Simulation summary

* m-hafnia, lithium in an interstitial position complexed with substitutional titanium on the hafnium site: HSE06 hybrid DFT (remark: shallow levels aren't counted) upper limit of the stable charge-state range 2 e, most negative thermodynamically stable charge state -1 e